DFT results

(010)-oriented MgCaF4 surface (Cmmm, No. 65), 3.6 Å slab / DFT-PBEsol (remark: doubtful: it includes the strain energy of another functional's geometry) / surface energy 0.69 J/m²
BN (boron nitride) (F-43m, No. 216), (110) facet, 6.4 Å slab / DFT-PBEsol (remark: doubtful: it includes the strain energy of another functional's geometry) / surface energy 3.16 J/m²
(001)-oriented trirutile magnesium ditantalate surface, 13.8 Å slab / DFT-PBEsol / surface energy 2.27 J/m²
(11-20)-oriented LaSr surface (P-6m2, No. 187), 9.6 Å slab / PET-MAD-S 1.6 (machine-learned potential) / surface energy 0.57 J/m²
(110)-oriented NbBiTe4 surface (Imma, No. 74), 11.4 Å slab / AM05 (remark: doubtful: it includes the strain energy of another functional's geometry) / surface energy 0.21 J/m²
(11-20)-oriented TaSiC2 surface (R3m, No. 160), 9.6 Å slab / SevenNet-l3i5 (machine-learned potential) / surface energy 1.76 J/m²
(110)-oriented tetragonal lanthanum carbide surface (I4/mmm, No. 139), 16.5 Å slab / PET-MAD-S 1.6 (machine-learned potential) / surface energy 0.62 J/m²
(110)-oriented MoGeSi surface (I4mm, No. 107), 11.5 Å slab / DFT-PBEsol / surface energy 2.20 J/m²
(001)-oriented rock-salt tantalum(IV) carbide surface, 8.9 Å slab / revPBE (remark: doubtful: it includes the strain energy of another functional's geometry) / surface energy 1.51 J/m² [observed: TaC (phase not stated): mean surface energy 1.29 J/m² (1373 K)]
(100)-oriented MnNbBaAs2 surface (I-4m2, No. 119), 8.0 Å slab / PET-OMat-S (machine-learned potential) / surface energy 1.02 J/m²
(110)-oriented AlCuCoTi surface (P4mm, No. 99), 6.0 Å slab / DFT-PBEsol / surface energy 1.86 J/m²
(11-20)-oriented BiNaSeTe surface (R3m, No. 160), 4.4 Å slab / SevenNet-0 (machine-learned potential) / surface energy 0.18 J/m²
Sb2BiBrI2 (P21), (100) surface, 8.7 Å film / DFT-PBE / surface energy -0.01 J/m²
(100)-oriented AlY2Si2 surface (Immm, No. 71), 8.1 Å slab / DFT-PBEsol / surface energy 1.58 J/m²
Mg4ZnS5 (C2/m), (100) surface, 5.3 Å film / vdW-DF-cx (remark: doubtful: it includes the strain energy of another functional's geometry) / surface energy 1.39 J/m²
In (indium metal) (I-43d, No. 220), (001) facet, 3.9 Å slab / DFT-r2SCAN / surface energy 0.48 J/m² [observed: In (I4/mmm): mean surface energy 0.6 J/m²]